Simulation summary

According to BEEF-vdW, CdNbI4 (No. 12) has a V/N of 38.0 Å^3/atom. At the DFT-r2SCAN level, LiPdBa2 (No. 160) (lattice fixed to that of Ba2NiLi) (remark: doubtful: differences from other cells or methods may come from unequal k-meshes, smearings or other settings; without LO-TO splitting) shows a highest optical phonon frequency at Γ of 332 cm⁻¹. At the DFT-PBEsol level, Rh3WMg2 (No. 123) (remark: without LO-TO splitting) shows a highest optical phonon frequency at Γ of 306 cm⁻¹. According to DFT-r2SCAN, Hg3MgSeTe3 (No. 160) (biaxially strained by -1.6% in the (0001) plane) has a lowest zone-centre optic mode frequency (negative when imaginary) of 15.41 cm⁻¹. At the v2-sregTM level, RuSi (No. 62) (lattice fixed to that of NiSi) shows an average DOS within approximately ±0.2 eV of the Fermi level of 0.639 states/eV per atom. According to DFT-PBEsol, InAl2P3 (No. 182) (biaxially strained by -2.4% in the (10-10) plane) has a lowest zone-centre optic mode frequency (negative when imaginary) of 40.13 cm⁻¹. According to DFT-PBEsol, CaAgMgSi2 (I-4m2) (on the lattice of CaAgZnSi2) has a lowest zone-centre optic mode frequency (negative when imaginary) of 122.5 cm⁻¹. At the DFT-r2SCAN level, NbC (No. 187) shows a cell length a of 3.059 Å, a unit-cell parameter c of 2.863 Å, a crystallographic density Dx of 7.508 g/cc and an average nearest-neighbour interatomic distance of 2.274 Å. Experiment gives NbC (face-centred cubic, Fm-3m) a density of 7.82 g/cm³. According to r2SCANh, AcSBr (No. 129) (uniaxial strain ∥ [001]: +2.4%) has a V/N of 32.5 Å^3/atom. At the revPBE0 level, Cu2MgGeSe4 (No. 121) (ε = +3% along [001], all other strain components zero) shows a calculated E_gap of 1.77 eV. According to DFT-r2SCAN, PtTa (No. 129) has a lowest zone-centre optic mode frequency (negative when imaginary) of 112.3 cm⁻¹. At the DFT-PBEsol level, Al6PdSc2 (No. 164) shows an average DOS within approximately ±0.2 eV of the Fermi level of 0.491 states/eV per atom, a G_VRH of 36.68 GPa, an E_Hill of 97.52 GPa, a c11 of 167.2 GPa, a c12 of 52.17 GPa and a c13 of 74.03 GPa. At the mBEEF level, La3In2Ga (P-3m1) (+0.75% uniaxial strain along [11-20]) shows an average DOS within approximately ±0.2 eV of the Fermi level of 0.573 states/eV per atom. According to HSE12+SOC, Mo5Lu (No. 123) (uniaxial strain ∥ [100]: -1%) has a calculated E_gap of 0.00 eV. At the r2SCAN+D3(BJ) level, SnTaSe4 (No. 10) shows a cell length a of 6.087 Å, a lattice parameter b of 3.664 Å, a unit-cell parameter c of 6.745 Å, a crystallographic density Dx of 6.797 g/cc, an average nearest-neighbour interatomic distance of 2.613 Å and a mean bond length at the Sn site for 6-fold coordination of 2.743 Å. According to DFT-r2SCAN, Pt3Fe2 (No. 139) has a V/N of 14.2 Å^3/atom. At the DFT (LDA) level, AlMo6Ge (No. 200) shows an average DOS within approximately ±0.4 eV of the Fermi level of 0.446 states/eV per atom, a G_VRH of 136.1 GPa, an E_Hill of 348.6 GPa, a highest Gamma-point phonon wavenumber of the calculated cell of 355.2 cm⁻¹, a mixing energy relative to Mo3Ge and Mo3Al in the Pm-3n structure of -11.22 meV/atom and a polycrystalline Poisson's ratio ν (Hill average) of 0.280. According to DFT-PBEsol, NbCoPd (Imm2) has an average DOS within approximately ±0.4 eV of the Fermi level of 0.910 states/eV per atom and a highest Gamma-point phonon wavenumber of the calculated cell of 239.3 cm⁻¹. According to DFT-PBEsol, HfO2 (Pca21) (-1% biaxial strain in the (001) plane) has a strain energy per atom of 3.327 meV/atom and an avg. in-plane stress (+ = tension) of -4.924 GPa. At the DFT (LDA) level, cubic SiB6 shows a lowest zone-centre optic mode frequency (negative when imaginary) of -238.6 cm⁻¹. According to optPBE-vdW, Zn2HgGe3As6 (C2) has a ΔHf of -0.04 eV per atom. At the DFT-r2SCAN level, CdInBiTe (R3m) shows a ΔHf of -0.30 eV per atom. According to vdW-DF2, SrBaPBr (No. 160) has a me* of 0.27 m₀. At the MS-B86bl level, ScAlPAs (R3m) (+1% biaxial strain in the (11-20) plane, other dimensions held) shows a strain energy per atom of 2.049 meV/atom and an avg. in-plane stress (+ = tension) of 1.501 GPa. At the GW (G0W0 from HSE06) level, TaNaLi2S4 (No. 111) shows a calculated smallest direct gap of 6.002 eV. According to DFT (LDA), CuIn (No. 194) (at 20 GPa) (remark: without LO-TO splitting) has a highest optical phonon frequency at Γ of 336 cm⁻¹. According to DFT-HSE06, Cs2TeS2 (No. 36) has a lowest zone-centre optic mode frequency (negative when imaginary) of 29.62 cm⁻¹. According to optB88-vdW, GaIn4As3Bi2 (No. 160) (lattice fixed to that of GaIn4As3Sb2) has a calculated E_gap of 0.00 eV. According to DFT-PBEsol, Al3P2As (No. 21) has a lowest zone-centre optic mode frequency (negative when imaginary) of 100.0 cm⁻¹, a mean clamped-ion dielectric constant of 8.691, a direction-averaged lattice contribution to the thermal conductivity at room temperature of 36.41 W/m·K, a mean κ_lat of the monoisotopic crystal at room temperature of 36.41 W/m·K and a n∞ (orientational average) of 2.948. According to DFT (LDA), SnNiLuLi (No. 216) (remark: without LO-TO splitting) has a highest optical phonon frequency at Γ of 392 cm⁻¹. At the DFT-PBEsol level, NiIrCaSi2 (No. 119) shows a c33 of 212.7 GPa, a c44 of 85.45 GPa, a polycrystalline Poisson's ratio ν (Hill average) of 0.279, a polycrystalline longitudinal sound velocity of 5.452 km s⁻¹, a speed of sound (shear waves, polycrystal) of 3.018 km s⁻¹ and an elastic Debye temperature θD of 400.0 K. According to PBEsol+D3, ZnHg2PbTe4 (No. 25) (remark: without LO-TO splitting) has a highest optical phonon frequency at Γ of 199 cm⁻¹.